Computed values

Compound  Space group  Case  Theory  Remark  Result
Zn segregated at the Σ5 (210)[001] symmetric tilt grain boundary in fcc Ir  -  one solute atom per 0.83 nm²  r2SCAN  this method missed its lab check  impurity segregation energy from substitutional solution in bulk iridium, energetically most favourable site (negative if bound) -0.37 eV
Cu single atom on pristine GaSe monolayer, free-standing  -  -  rev-vdW-DF2 on r²SCAN+rVV10 geometries  not checked against measurements  E$_b$ for penetration through the sheet, from the most stable site 0.77 eV
interstitial O in amorphous In-Ga-Zn-O with an In:Ga:Zn atomic ratio of 2:1:3  -  at a site where it rests at charge 0 as a peroxide ion, with O bonded to Zn at 1.95 Å, Zn at 2.13 Å, In at 2.24 Å, and O bonded to Zn at 2.02 Å, Ga at 2.16 Å, Zn at 2.47 Å, Fermi level at the conduction band minimum, against ½O2  HSE06  a learned potential made the glass; not checked against measurements, and a related check on crystals missed; one site in one model  energy of formation for charge state 0 0.82 eV
pristine rhodium (111) substrate  -  intact adsorbed NbCl5, coverage 1.01 per nm²  r²SCAN on r²SCAN+rVV10 geometries  at best metastable, as a reacted form is lower  work function of the adsorbate-covered surface 5.63 eV
solid Zr(C7H7)(C5H5) (C7H7 has SMILES C1=CC=C[CH-]C=C1)  -  molecular crystal, space group Pnma, 4 formula units per primitive cell  rev-vdW-DF2  this method missed its lab check on differences between like compounds  ZPE correction to the sublimation energy -3.2 kJ mol⁻¹
perovskite modification of CaTiO$_3$  -  (001) film at 0% biaxial strain, space group Pnma  r²SCAN+rVV10  not checked against measurements  calculated E$_{gap}$ 2.84 eV
gas-phase reaction TiCp(NMe2)3 + H2O → Ti(NMe2)3(OH) + CpH  -  -  transition-state theory on PBE0-D3(BJ)  not checked against measurements; the barrier from the reactants' complex may be much higher  log10 k$_{eff}$ (s⁻¹) per molecule at 100 Pa co-reactant pressure and 200 °C -6.7; log10 k$_{eff}$ (s⁻¹) per molecule at 100 Pa co-reactant pressure and 300 °C -5.1; log10 k$_{eff}$ (s⁻¹) per molecule at 100 Pa co-reactant pressure and 400 °C -4.0
MoOCl2 adsorbed on Mo(111)  -  -  r²SCAN+rVV10//rev-vdW-DF2  the same calculation in rev-vdW-DF2 missed its lab check  chemisorption or physisorption energy (negative if bound) -6.89 eV; energy of formation from Mo(s), HCl(g), H$_2$O(g) and H$_2$(g) -5.93 eV
HfSiO4  I41/amd  interstitial Ru  r2SCAN  -  closest ruthenium–oxygen distance, charge state -4 2.15 Å
3C-silicon carbide  -  Se$_\text{C}$ defect, charge +1, 1 unpaired electron, no free-carrier scattering, 1e20 defects/cm³, 300 K, relaxation-time approximation  r²SCAN + T-matrix and Boltzmann transport  this method missed its lab check on dopants that give free carriers; the defect's scattering is probably a little low; leaves out scattering by the defect's spin or reorientation; may not be converged in the phonon mesh; sensitive to a small gap between the defect's levels  phonon frequency at 50% cumulative lattice thermal conductivity 2.1 THz; phonon mean free path Λ corresponding to a normalized cumulative thermal conductivity of 50% 2400 nm
β-Si$_3$N$_4$ (0001) facet functionalized with NH$_2$ at 6.0/nm² and NH at 6.0/nm²  -  C atom (bonded to H, O and 2 C; one of 4 alike) of intact adsorbed Hf(OiPr)4, coverage 0.67 per nm²  PBEsol ΔSCF on r²SCAN+rVV10 geometries  not checked against measurements  core-level C 1s binding-energy shift (relative to C bonded to H, O and 2 C in gaseous Hf(OiPr)4) -1.32 eV
α-alumina  -  V$_\text{Al}$-N$_\text{O}$ complex, charge -1, spin 1/2, about C1 symmetry, nucleus: Al with 5 O at 1.82 to 2.02 Å and 1 N at 2.00 Å, 2.0 Å from the atom with the most spin  HSE06  the isotropic part lacks core polarization  isotropic ²⁷Al HFCC -21.6 MHz; ²⁷Al anisotropic hyperfine constant b (A∥ = a + 2b) 1.44 MHz
hydrogen interstitial defect in a-In-Ga-O, In/Ga = 1/2  -  -  DD-PBE0  a learned potential made the glass; not checked against measurements; leaves out levels buried in the valence band; some of its traps are shallow in r2SCAN, and may ionise in a larger cell  standard deviation over sites of the filled Kohn-Sham defect level (charge -1, as a hydroxyl beside two trapped electrons) 0.42 eV
tellurium-doped HfO$_2$, monoclinic P21/c polymorph, 6.25% cation-site doping  -  stress-free, one quasi-random Hf30Te2O64 cell  PBEsol  not checked against measurements  pseudocubic short-axis length 5.119 Å; median of the three pseudocubic lattice parameters 5.181 Å; largest of the three pseudocubic cell lengths 5.303 Å
HCl adsorbate on non-crystalline Ta$_2$O$_5$ with an areal density of 4.7 OH groups per nm²  -  coverage 0.79 per nm², reacted: split into Cl (on Ta) and H (on O), 1 Cl-H bond opened  RPBE-D3//r²SCAN+rVV10  not checked against measurements; one small patch, and a learned potential made the glass; the surface is metastable, as it has a lower form; other products may be lower  energy of reactive adsorption from the gas phase, negative for exothermic adsorption -1.26 eV
dissociation of adsorbed CHCHCCCH into adsorbed CHCHCCC and H on the Ni/Si-terminated NiSi(111) surface  -  -  r²SCAN+rVV10//rev-vdW-DF2  not checked against measurements  ΔE$_r$ (each adsorbed species calculated separately) 0.42 eV